| Compound | Symmetry | System | Theory | Remark | Electron effective mass [m_e] |
|---|---|---|---|---|---|
| Mg3Hg2Se5 | I-4m2 | ε_biax = -0.75% in the (001) plane | DFT-PBEsol | - | 0.09 |
| C6H7NO3 | P21/m | at p = 1.5 GPa | HSE03 | - | 2.45 |
| C4H20B4F2N2O6 | P-1 | at p = 3 GPa | r2SCAN+D3(BJ)-ATM+SOC | - | 2.58 |
| BeMg3Te4 | P-4m2 | - | EV93 | - | 0.35 |
| Tl2SCl4Br2 | I4/mmm | - | DFT-PBEsol | - | 0.43 |
| Zn2NiO3 | P-3m1 | - | DFT-PBEsol | - | 0.24 |
| MgZnMo2N4 | P-3m1 | - | DFT (r2SCAN) | - | 0.71 |
| Cs4Au2AsP | Amm2 | - | hybrid DFT (HSE06) | - | 0.43 |
| Cu4InGaAl2S8 | Amm2 | -1% uniaxial strain along [100] | DFT-PBEsol | - | 0.16 |
| C18H10Cl2O2Se2 | P-1 | at p = 1 GPa | rVV10 | - | 4.26 |
| BiAlF6 | R-3 | - | DFT (r2SCAN) | - | 0.96 |
| Li3PSe4 | Pmn21 | ε_biax = -1.6% in the (010) plane | r2SCAN+D3(BJ) | doubtful | 0.68 |
| NaScTe2 | P63/mmc | - | hybrid DFT (HSE06) | - | 0.57 |
| GeO2 | Pbca | - | vdW-DF3-opt1 | - | 0.22 |
| CdZn4Se5 | I-4m2 | at the lattice parameters of PbZn4Se5 | MS2 | - | 0.10 |
| PbMnZnF6 | P312 | - | WC | - | 0.59 |
| CaGa2GeO6 | R-3 | - | DFT-PBEsol | - | 0.35 |
| Rb3SbF6 | R3 | ε_biax = +2% in the (0001) plane, all other strains zero | PBEsol+D3(BJ) | doubtful | 2.01 |
| Be2HgSSe2 | Cmc21 | - | DFT (r2SCAN) | - | 0.28 |
| ScAl6BP8 | P3m1 | - | MGGAC | doubtful | 3.76 |
| Al4ZrGeS10 | Amm2 | - | hybrid DFT (HSE06) | doubtful | 0.87 |
| C7H13ClN2O5 | P21/c | sheared by +3.6% between the [001] and [010] axes | r2SCAN+D3(BJ) | - | 3.75 |
| NbCoSi | F-43m | - | DFT (LDA) | - | 0.20 |
| CO2 | Pbcn | at p = 4.5 GPa | HSE06+D3 | - | 0.76 |
| Na2CuSbS4 | I-42m | - | DFT-PBEsol | - | 0.21 |
| Ti6Ga2Se | Fm-3m | - | SG4 | doubtful: the gap is so narrow that the bands may be inverted | 0.92 |
| HgMg4S5 | I-4 | +4.5% [110] uniaxial strain | DFT-PBEsol | - | 0.25 |